| crystal | system | functional | remark | ionisation energy of occupied level 7, counted from the highest, degenerate levels grouped [eV] | ionisation energy of occupied level 8, counted from the highest, degenerate levels grouped [eV] | ionisation energy of occupied level 9, counted from the highest, degenerate levels grouped [eV] | ionisation energy of occupied level 10, counted from the highest, degenerate levels grouped [eV] | ionisation energy of occupied level 11, counted from the highest, degenerate levels grouped [eV] |
|---|---|---|---|---|---|---|---|---|
| gaseous OsF | name: osmium monofluoride | G0W0@ωB97X-D3(BJ)//ωB97X-D3(BJ) | not checked against measurements | 14.8 | 15.7 | 16.1 | 16.5 | 36.0 |